Calculated properties

Compound  Space group  System  Functional  Remark  b(⁹¹Zr) (axial hf coupling, A∥ = a + 2b) [MHz]
monoclinic zirconia  #14  Al incorporated on the Zr sublattice paired with La incorporated on the Zr sublattice, charge -1, spin 1/2, about C1 symmetry, nucleus: Zr with 7 O at 2.08 to 2.22 Å, 3.1 Å from the atom with the most spin  PBEsol on HSE06 geometries  this charge is never the stable one; the isotropic part lacks core polarization  0.23
ordered Hf0.5Zr0.5O2  #7  W incorporated on the Hf sublattice paired with an O vacancy, polar orthorhombic phase, Hf and Zr in alternate (001) planes, charge 0, spin 1, on the O site with 2 Hf and 2 Zr at a mean 2.19 Å, about C1 symmetry, nucleus: Zr with 6 O at 2.04 to 2.36 Å, 3.3 Å from the atom with the most spin  PBEsol on HSE06 geometries  hardly checked against measurements for such a metal; the isotropic part lacks core polarization  0.64